Calculated properties

1. Cd₄Hg₃S₆Se (R3m), at 1 GPa: GGA-PBEsol volume 25 Å³ per atom